Calculated properties

clean TiN(100), one impact of a neutral 25 eV Xe atom, normally incident, impact parameters 1.08 Å (N, at the top) and 1.12 Å (Ti, 0.2 Å below the top), 0 K, depth zero at the highest host atom, positive inward, negative outward by r²SCAN molecular dynamics (remark: one trajectory, not a mean) => distance from the projectile to the nearest atom at 1.3 fs 4.45 Å, distance from the projectile to the nearest atom at 11.6 fs 3.85 Å, distance from the projectile to the nearest atom at 22.3 fs 3.24 Å, distance from the projectile to the nearest atom at 33.1 fs 2.68 Å, distance from the projectile to the nearest atom at 44.4 fs 2.25 Å, distance from the projectile to the nearest atom at 55 fs 2.04 Å